{"formula": "rhombohedral LaAlO3", "sg": "R-3c", "case": "Hf on Al's site next to Hf on Al's site", "xc": "r2SCAN meta-GGA", "minimum energy found with respect to the nearest pair for charge +2 and defect–defect distance 5.36 Å [eV]": -0.12, "minimum energy found with respect to the nearest pair for charge +2 and defect–defect distance 5.37 Å [eV]": -0.11}
{"formula": "cubic diamond (C)", "case": "Ge_C–As_C pair", "xc": "r2SCAN meta-GGA", "minimum energy found with respect to the nearest pair for charge +1 and defect–defect distance 2.52 Å [eV]": -2.16, "minimum energy found with respect to the nearest pair for charge +1 and defect–defect distance 2.95 Å [eV]": -2.38, "minimum energy found with respect to the nearest pair for charge +1 and defect–defect distance 3.56 Å [eV]": -2.14}